Computed values

1. Si2N2O (Cmc21), B migration by the interstitial mechanism, path: the lowest for long-range travel within one plane, charge -1: HSE (remark: not checked against measurements) diffusion energy barrier 3.42 eV, migration volume ΔV_m = ∂E_m/∂P -2.7 Å3, dE_m/dε for in-plane biaxial strain, (001) plane (ε > 0 in tension) 138 meV/%, strain derivative of the migration barrier for uniaxial stress along [100] (tensile strain positive) 39 meV/%
2. tetragonal Zr2Au (I4/mmm, No. 139), r2SCAN structure: r2SCAN + Boltzmann transport with a constant mean free path (remark: not checked against measurements; the lattice has imaginary phonons at 295 K in one or more functionals) three-axis average of the transverse orbital MR at a field-mean free path product of 100 T nm 1.1 %, three-axis average of the transverse orbital MR at a field-mean free path product of 1000 T nm 33 %, longitudinal orbital MR (three-axis average, field × mean free path = 100 T nm) 0.72 %, longitudinal orbital MR (three-axis average, field × mean free path = 1000 T nm) 16 %
3. amorphous In-Zn-O with In:Zn = 2:1, In atom (with a share of the trapped electrons; neighbours O at 2.08, 2.13 and 2.13 Å; nearest metal In at 2.71 Å; 3.49 Å from the defect) at interstitial H (charge -1; as a hydroxyl; nearest metals Zn at 2.2 Å, In at 2.6 Å, Zn at 2.9 Å, In at 3.1 Å and In at 3.1 Å): HSE06 on r2SCAN geometries (remark: such values missed their lab check, which had only other elements; a learned potential made the glass; the structure isn't a minimum in HSE06; it may ionize in a larger cell; metals trap two of the electrons, and in HSE06 such forms are almost never as stable as charge +1; includes a lasting rearrangement of the glass) ¹¹⁵In C_Q 136 MHz, EFG asymmetry parameter η 0.78
4. cubic Pt (Fm-3m, No. 225), vacancy-trapped chlorine: RPBE on rescaled r2SCAN geometries (remark: not checked against measurements; run without spin, though r2SCAN would give the crystal moments; the small cell strains the interstitial, raising its energy) base-10 logarithm of the number of vacancies per host atom needed to bind half of the chlorine atoms at 100 °C -42.4, base-10 logarithm of the number of vacancies per host atom needed to bind half of the chlorine atoms at 400 °C -24.2, base-10 logarithm of the number of vacancies per host atom needed to bind half of the chlorine atoms at 800 °C -15.7
5. gas-phase reaction BiH2(OSiMe3) → BiH + SiMe3(OH): transition-state theory on ωB97M(2)//PBE0-D3(BJ) (remark: not checked against measurements; the products need a change of spin) log10 of the high-pressure-limit rate constant in s⁻¹ at 200 °C -4.4, log10 of the high-pressure-limit rate constant in s⁻¹ at 300 °C -1.3, log10 of the high-pressure-limit rate constant in s⁻¹ at 400 °C 0.9
6. the first transition state in the aqueous cleavage of the B-O bond of B(OH)2-OSi(OH)3 (a cluster model of borosilicate glass) by OH⁻ with N(CH3)4⁺, 3 further explicit waters, etchant at 1 mol/L, its parts already together, associative path; at this point: B-O forms and H transfer: ωB97M-V/SMD//B3LYP-D4 Wiberg bond index (WBI) for the B-O bond to the departing group 0.90, intrinsic atomic orbital (IAO) charge on the B center 0.90 e, IAO charge on the leaving O -0.89 e, Wiberg bond order of the B–O bond being formed 0.32
7. LiF(100), reaction Li* + F* + SiI4(g) → Li vacancy + LiI(g) + SiFI3(g) at a top Li atom (originally bonded to 5 F), 1.18 nm² cell: r2SCAN+rVV10 (remark: this method missed its lab check on which materials etch) energy of the overall reaction per atom removed 3.07 eV
8. gas-phase ion-pair formation e⁻ + SiBr(OMe) → Si(OMe)⁺ + Br⁻ + e⁻: r2SCAN-D4//ωB97X-D3(BJ) (remark: not checked against measurements) thermochemical threshold at 0 K 7.02 eV
9. sphalerite-type GaN with Ge occupying 6.25% of the cation sublattice and compensating vacancies occupying 2.08% of it, stress-free, one quasi-random Ga44Ge3N48 cell: r2SCAN+rVV10 average Bader charge of Ga 1.66 e, average Bader charge of Ge 2.06 e, average Bader charge of N -1.65 e
10. chlorine-terminated Si(001) 2×1 surface, band of the antisymmetric Ge-H stretch of GeH3 bonded to Ge (2 modes per cell) at the reacting site after the step GeH4(g) + Cl* → GeH3* + HCl(g) (at a surface Ge atom next to Si), 2.4 nm² cell: rev-vdW-DF2 (remark: the product may have lower forms) average length of the stretching bonds 1.534 Å
11. the reaction Ru(CH2CHCHCH2)(PhEt)* → Ru(CH2CHCHCH2)* + PhEt* on Ru(10-11), PhEt: ethylbenzene: RPBE//rev-vdW-DF2 (remark: the barrier may be too low, as DFT didn't follow the whole path; the barrier may be far too high, as the path may not begin at the reactant's lowest pose) forward activation barrier from the adsorbed reactant 0.44 eV, apparent activation energy relative to the gas-phase reactant -1.52 eV
12. amorphous InGaZnO4 (cooled at 270 K/ps), Ga atom (neighbours O at 1.83, 1.88 and 1.96 Å; H at 1.52 Å; nearest metal In at 3.08 Å; 1.52 Å from the defect) at an O vacancy holding two H (charge 0; as two H on metals; the missing O was bonded to 2 In and 1 Ga; nearest metals Ga at 1.8 Å, In at 2.3 Å, Zn at 2.8 Å, In at 2.9 Å and Zn at 3.5 Å): HSE06 on r2SCAN geometries (remark: such values missed their lab check; a learned potential made the glass; includes a lasting rearrangement of the glass) ⁷¹Ga quadrupolar coupling constant C_Q -41.8 MHz, EFG asymmetry parameter η 0.65
13. bond scission in CH2CCH* yielding CHCCH* + H* on hexagonal MoSi2(10-11) terminated by Si atoms: rev-vdW-DF2 (remark: not checked against measurements) reaction energy at infinite separation of the adsorbed species -0.06 eV
14. dissociative ionization of gaseous GeH(OH)2 into Ge(OH)2 + H⁺ + 2 e⁻ by electron impact: CCSD(T)//ωB97X-D3(BJ) (remark: not checked against measurements) thermochemical threshold at 0 K 14.66 eV
15. Mo(cyclo[C(CHCH3)CHCHCHCHCH])(PhEt) adsorbed on Mo(110), PhEt: ethylbenzene: RPBE//rev-vdW-DF2 (remark: the same calculation in rev-vdW-DF2 missed its lab check) ΔE_f (vs. Mo(s), CH4(g), H2(g)) 17.42 eV
16. gas-phase reaction BCl2(SH) → BCl2 + SH: ωB97M(2)//PBE0-D3(BJ) (remark: not checked against measurements) bond dissociation enthalpy, ΔH_298 442.6 kJ mol⁻¹
17. cubic Ta (Im-3m, No. 229), randomly distributed substitutional P on Ta sites, 3.0 per 100 lattice sites: GGA-PBEsol RMS atomic displacement from lattice sites 0.11 Å, largest principal strain against the perfect crystal at equal volume (in any cell, uncertain by up to 2 points) 0.8 %
18. asymmetric 35.4° grain boundary (1 -4 1)/(-11 -4 5) (Σ27) in CsCl-type IrAl: GGA-PBEsol (remark: not checked against measurements) grain boundary formation energy 1.59 J/m²
19. SiHN(C(CH3)(NCH3))(CH3) adsorbed on Co/Si-terminated CoSi(100): optB88-vdW//rev-vdW-DF2 (remark: the same calculation in rev-vdW-DF2 missed its lab check) formation energy referenced to gas-phase CH4, NH3, SiH4 and H2 2.19 eV
20. reaction 2/3 Ru3(CO)12(g) + 3/2 Si2H6(g) → Ru2Si3(s) + 8 CO(g) + 9/2 H2(g): ωB97M-V with measured sublimation enthalpies and rev-vdW-DF2's formation energy of the solid (remark: this method missed its lab check) reaction enthalpy at 298 K -0.97 eV
21. cathodic half-reaction converting [VOCl2(H2O)3]⁺ to neutral [VOCl2(H2O)3] in aqueous media: PBE0-D3(BJ)/SMD//B3LYP-D4 with no outer waters and a literature proton hydration energy (remark: the same calculation in ωB97M-V/SMD missed its lab check; the method's mean absolute error on like measurements is 0.38 V) standard-state reduction potential referenced to SHE 1.96 V
22. vacancy-compensated La-doped Pca2₁ Hf0.5Zr0.5O2, La on 6.25% of cation sites and vacancies on 1.56% of O sites, (111) film at +1% biaxial strain, one quasi-random Hf15Zr15La2O63 cell, uniform polarization reversal with oxygen crossing the cation planes, through Pbcm: r2SCAN+rVV10 average anion displacement relative to the cations 0.720 Å, effective anion charge averaged over the switching path -2.03 e
23. wurtzite ZnO (P63mc), C on O's site, charge 0, spin 1, about C1 symmetry, nucleus: Zn with 3 O at 1.96 to 2.00 Å and 1 C at 2.01 Å, 2.01 Å from the atom with the most spin: PBEsol on HSE06 geometries C_Q(⁶⁷Zn) 5.68 MHz, site spin magnetisation (Voronoi-cell integration) 0.088 electrons
24. the gas-phase dissociative ionization e⁻ + Si(vinyl)2 → Si(vinyl)⁺ + C2H3 + 2 e⁻: PBE0-D3(BJ)//ωB97X-D3(BJ) (remark: not checked against measurements) thermochemical threshold at 0 K 10.37 eV